| crystal | system | method | remark | result |
|---|---|---|---|---|
| bare Ru(0001) | reaction Ru(EtCp)(NC4H4) → C11H12NRu* + H* (by C-H scission; Ru(EtCp)(NC4H4) = (ethylcyclopentadienyl)(pyrrolyl)ruthenium) at a full inhibitor layer of aniline (bound by aniline → C6H6N* + ½ H2; 1.9 per nm²), 1.57 nm² cell | r2SCAN+rVV10 | a spectator ligand has slipped on or left its metal; the inhibitors move aside, over an unknown barrier | reacting C···H separation at the transition state 1.72 angstrom; reacting H···Ru separation at the transition state 1.68 angstrom; reacting C···Ru separation at the transition state 2.75 angstrom |
| bare tungsten(110) | reaction HfCp(NMe2)3 → C11H22HfN3* + H* (by C-H scission; HfCp(NMe2)3 = (cyclopentadienyl)tris(dimethylamido)hafnium) at a full inhibitor layer of benzotriazole (bound by benzotriazole → C6H5N3*; 2.0 per nm²), lateral cell area: 1.48 nm² | r2SCAN+rVV10 | an unconfirmed saddle | reacting C···H separation at the transition state 1.83 angstrom; reacting H···W separation at the transition state 1.96 angstrom; reacting C···W separation at the transition state 3.50 angstrom |